formula, symmetry, method, result
orthorhombic Ba2Rh4Ge2AsP, Amm2, SOGGA, "near-Fermi-level density of states (DOS, window half-width ≈ 0.4 eV) 0.465 states/eV per atom; alloy formation enthalpy from the I4mm parent compounds BaRh2GeP and BaRh2GeAs 2.074 meV atom⁻¹"
orthorhombic La2Zn2GeIn, Amm2, HSE12s, "near-Fermi-level density of states (DOS, window half-width ≈ 0.4 eV) 0.545 states/eV per atom"